With PET-MAD-S 1.6+D3(BJ) (machine-learned potential), we obtain for AsSeCl (P3m1, no. 156) (external pressure of 4 GPa) (remark: without LO-TO splitting) a highest Γ-point phonon frequency of 293 1/cm. Calculations on A15 iron (Pm-3n, no. 223) with PBEsol+SOC yield a DOS within ~0.2 eV of E_F of 1.165 states/eV per atom and a largest absolute orbital contribution to an atom's magnetic moment of 0.052 μB.